DFT results

hybrid DFT (HSE06) gives Ag1 La4 O7 (P-1) a computed min. direct gap of 1.56 eV, a D_calc of 6.75 g/cm^3 and a formation energy with respect to competing phases of 43 meV/atom.
r2SCAN+rVV10 gives potassium metaantimonate (R-3) a computed min. direct gap of 3.83 eV.
hybrid DFT (HSE06) predicts that Ag1 In1 Mg2 S4 (Pmn2_1) has a computed min. direct gap of 2.90 eV.
hybrid DFT (HSE06) predicts that Y2HfS5 (Pnma) has a computed min. direct gap of 2.03 eV.
hybrid DFT (HSE06) gives K2ZnSiTe4 (I-42m) a computed min. direct gap of 1.78 eV and a computed Eg (with SOC) of 1.43 eV.
hybrid DFT (HSE06) gives vanadium dioxide (C2) a computed min. direct gap of 2.23 eV, a D_calc of 4.03 g/cm^3 and a formation energy with respect to competing phases of -35 meV/atom. Measurements on VO2 (P21/c) find a density of 4.65 g/cm³.
hybrid DFT (HSE06) gives Ag1 O8 Tm1 W2 (P2/c) (remark: 4f levels left out) a computed min. direct gap of 3.55 eV and a computed Eg (with SOC) of 3.28 eV.
hybrid DFT (HSE06) predicts that Os1 P4 Si4 (P1) has a computed min. direct gap of 2.57 eV and a computed Eg (with SOC) of 1.95 eV.
HSE06+D3 predicts that Ag1 Al1 Cd2 Se4 (Pmn2_1) has a computed min. direct gap of 2.02 eV, a computed Eg (with SOC) of 1.93 eV, a D_calc of 5.46 g/cm^3 and a formation energy with respect to competing phases of 1 meV/atom.
hybrid DFT (HSE06) gives As1 P1 Si1 Zn1 (Cc) a computed min. direct gap of 1.81 eV.
r2SCANh gives zinc-blende AlAs (F-43m) a computed min. direct gap of 3.15 eV, a computed Eg (with SOC) of 2.16 eV, a D_calc of 3.71 g/cm^3 and a formation energy with respect to competing phases of -656 meV/atom. As measured, AlAs (F-43m) has a smallest direct gap of 2.9 eV (300 K), a band gap of 2.16 eV (cubic, indirect) and a density of 3.76 g/cm³ (cubic, 300 K).
hybrid DFT (HSE06) predicts that Li1 Sb1 Se3 Sn1 (P2_1/c) has a computed min. direct gap of 0.52 eV and a computed Eg (with SOC) of 0.48 eV.
r2SCANh predicts that Cu2 Hg1 S3 Se1 Sn1 (Cm) has a computed min. direct gap of 0.54 eV, a D_calc of 5.85 g/cm^3 and a formation energy with respect to competing phases of 7 meV/atom.
HSEsol predicts that In1 Te2 Y1 (R-3m) has a computed min. direct gap of 1.18 eV, a D_calc of 5.83 g/cm^3 and a formation energy with respect to competing phases of 23 meV/atom.
hybrid DFT (HSE06) gives LiBaP (P63/mmc) a computed min. direct gap of 1.68 eV, a D_calc of 3.82 g/cm^3 and a formation energy with respect to competing phases of -41 meV/atom.
r2SCAN+rVV10 predicts that Ge1 La1 Mn2 N1 (Cmcm) has a computed min. direct gap of 0.16 eV and a computed Eg (with SOC) of 0.08 eV.